First-principles data

tetragonal Ni-Cu compound NiCu4 [I4/m, no. 87] (-1.2% biaxial strain in the (001) plane) was studied in r2SCAN, where its computed band gap equals 0.00 eV. As measured, unstrained Cu0.8Ni0.2 (alloy) has a band gap of 0 eV (metallic, no gap).
Within HISS, rhombohedral Al5N2P3 [R3m, no. 160] (-0.8% uniaxial strain along [11-20]) is found to have a computed band gap of 1.09 eV.
tetragonal Sc-Pt-Co compound ScPtCo2 [P4/mmm, no. 123] (at 10 GPa) was studied in HSE06, where its computed band gap equals 0.00 eV.
tetragonal HfSnO4 (hafnium tin oxide) [I-4m2, no. 119] was studied in DD-PBE0, where its computed band gap equals 5.73 eV.